When the (100) face of rutile-type silicon(IV) oxide (14.8 Å slab) is calculated with HSE06@PBE, the E_vac − E_VBM is 9.93 eV. In experiments on SiO2 (amorphous), the ionisation energy is 9.4 eV.
When the (010) face of orthorhombic As1 In3 Sb2 (No. 44) (20.7 Å slab) is calculated with PBE, the E_vac − E_VBM is 4.55 eV.
When the (11-20) surface of PbCdSSe (P3m1) (8.1 Å film) is calculated with r2SCAN, the E_vac − E_VBM is 5.59 eV.
We ran PBE on the (11-20) face of hexagonal Na1 P1 Sn1 (No. 186) (7.7 Å slab) and found that its E_vac − E_VBM is 3.69 eV.